Calculated properties

NiSi [Pnma, No. 62], single Ni self-diffusion hop by the vacancy mechanism, 2.64 Å jump with fractional vector -0.5, 0, 0.12 | r²SCAN (remark: not checked against measurements) | activation barrier for the jump 2.55 eV